We ran DFT-PBEsol on the rhombohedral SrCaNCl(112̄0) surface (R3m, #160) (11.2 Å thick film) and found that its electron affinity is 1.56 eV.